DFT results

formula & case & theory & remark & log10 of the net rate per site in s⁻¹, ignoring competing reactions (150 °C) & log10 of the net rate per site in s⁻¹, ignoring competing reactions (250 °C) & log10 of the net rate per site in s⁻¹, ignoring competing reactions (350 °C) & log10 of the net rate per site in s⁻¹, ignoring competing reactions (450 °C) \\
\hline
amorphous SiO2 with 4.1 OH per nm², carrying the product of O-H* + Mo(C6H6)2 → O-Mo(C6H6)(C6H6·H)* & reaction Mo(C6H6)(C6H6·H)* + H2 → Mo(C6H6·H)(H2)* + C6H6 (with further changes of bonds, with the co-reactant's H-H bond parted), 1.45 nm² cell, gas at 10 Pa & transition-state theory on r2SCAN+rVV10 & not checked against measurements; a lower path may exist; from a constrained structure, not a true saddle; one patch of a glass that a learned potential made; other bonds change too; the precursor's own reaction is doubtful; the slab has a lower form; with estimated vibrations & -10.0 & -7.4 & -5.6 & -4.4 \\